Calculated properties

gas-phase dissociation GeHEt → GeH + C2H5 by B2GP-PLYP-D3(BJ)//ωB97X-D3(BJ) (remark: not checked against measurements) => bond dissociation energy (BDE) at 0 K 2.51 eV
gas-phase dissociation SiH3(nBu) → SiH2(nBu) + H by r2SCAN-D4//ωB97X-D3(BJ) (remark: not checked against measurements) => bond dissociation energy (BDE) at 0 K 3.75 eV
splitting of a free HfCl2(OH) molecule into neutral HfCl(OH) and Cl fragments by PBE0-D3(BJ)//ωB97X-D3(BJ) (remark: not checked against measurements; the spin-orbit correction may lower a closed shell slightly too much) => bond dissociation energy (BDE) at 0 K 5.31 eV
gas-phase dissociation AlMe2(NEt2) → AlMe(NEt2) + CH3 by ωB97M-V//ωB97X-D3(BJ) (remark: not checked against measurements) => bond dissociation energy (BDE) at 0 K 3.71 eV
the gas-phase dissociation Al(vinyl)Cl2 → AlCl2 + C2H3 by r2SCAN-D4//ωB97X-D3(BJ) (remark: not checked against measurements) => bond dissociation energy (BDE) at 0 K 3.62 eV
the gas-phase dissociation PtOBr2 → PtBr2 + O by CCSD(T)//ωB97X-D3(BJ) (remark: not checked against measurements; a ground state's spin is unsure) => bond dissociation energy (BDE) at 0 K 2.52 eV
the gas-phase dissociation GeCl4(NHMe2) → GeCl4 + HNMe2 by PBE0-D3(BJ)//ωB97X-D3(BJ) (remark: not checked against measurements) => bond dissociation energy (BDE) at 0 K 0.34 eV
splitting of a free SiClBr molecule into neutral SiBr and Cl fragments by ωB97M-V//ωB97X-D3(BJ) (remark: not checked against measurements) => bond dissociation energy (BDE) at 0 K 4.49 eV
the gas-phase dissociation Se(iPr) → Se + iPr by ωB97M-V//ωB97X-D3(BJ) (remark: not checked against measurements) => bond dissociation energy (BDE) at 0 K 2.53 eV
gas-phase dissociation Ru(allyl)(cod) → Ru(cod) + allyl, cod: 1,5-cyclooctadiene by PBE0-D3(BJ)//ωB97X-D3(BJ) (remark: not checked against measurements) => bond dissociation energy (BDE) at 0 K 2.73 eV
unimolecular gas-phase decomposition of Pb(OH)4 to Pb(OH)3 + OH by ωB97M-V//ωB97X-D3(BJ) (remark: not checked against measurements) => bond dissociation energy (BDE) at 0 K 2.50 eV
gas-phase dissociation 1-C6H12 → CH2CHCH2CH2CH2 + CH3, parent molecule: 1-hexene by PBE0-D3(BJ)//ωB97X-D3(BJ) (remark: not checked against measurements) => bond dissociation energy (BDE) at 0 K 3.67 eV
splitting of a free SnOF molecule into neutral SnF and O fragments by ωB97M-V//ωB97X-D3(BJ) (remark: not checked against measurements) => bond dissociation energy (BDE) at 0 K 3.43 eV
the gas-phase dissociation GaBr3(C2H4) → GaBr3 + C2H4 by ωB97M-V//ωB97X-D3(BJ) (remark: not checked against measurements) => bond dissociation energy (BDE) at 0 K 0.41 eV
splitting of a free C4H2 molecule into neutral CHCCC and H fragments, parent molecule: butadiyne by PBE0-D3(BJ)//ωB97X-D3(BJ) (remark: not checked against measurements) => bond dissociation energy (BDE) at 0 K 5.47 eV
splitting of a free RuO2I molecule into neutral RuOI and O fragments by ωB97M-V//ωB97X-D3(BJ) (remark: not checked against measurements; unsure, as CCSD(T) disagrees; a ground state's spin is unsure) => bond dissociation energy (BDE) at 0 K 4.65 eV
the gas-phase dissociation TeO2Cl2 → TeOCl2 + O by ωB97M-V//ωB97X-D3(BJ) (remark: not checked against measurements) => bond dissociation energy (BDE) at 0 K 1.90 eV
gas-phase dissociation CpH → Cp + H, parent molecule: cyclopentadiene by PBE0-D3(BJ)//ωB97X-D3(BJ) (remark: not checked against measurements) => bond dissociation energy (BDE) at 0 K 3.32 eV
the gas-phase dissociation AlMe(NH2) → Al(NH2) + CH3 by r2SCAN-D4//ωB97X-D3(BJ) (remark: not checked against measurements) => bond dissociation energy (BDE) at 0 K 1.78 eV
the gas-phase dissociation LaCl3(PH3) → LaCl2(PH3) + Cl by B2GP-PLYP-D3(BJ)//ωB97X-D3(BJ) (remark: not checked against measurements) => bond dissociation energy (BDE) at 0 K 5.54 eV
gas-phase dissociation TaCl4(OEt) → TaCl3(OEt) + Cl by ωB97M-V//ωB97X-D3(BJ) (remark: not checked against measurements) => bond dissociation energy (BDE) at 0 K 3.83 eV
the gas-phase dissociation C2F5CN → CF2CN + CF3, parent molecule: pentafluoropropionitrile by ωB97M-V//ωB97X-D3(BJ) (remark: not checked against measurements) => bond dissociation energy (BDE) at 0 K 3.74 eV
splitting of a free CH2ClI molecule into neutral CH2I and Cl fragments by B2GP-PLYP-D3(BJ)//ωB97X-D3(BJ) (remark: not checked against measurements) => bond dissociation energy (BDE) at 0 K 3.28 eV
gas-phase dissociation GaH(OEt) → GaH + OEt by B2GP-PLYP-D3(BJ)//ωB97X-D3(BJ) (remark: not checked against measurements; a structure keeps a stray imaginary mode) => bond dissociation energy (BDE) at 0 K 2.42 eV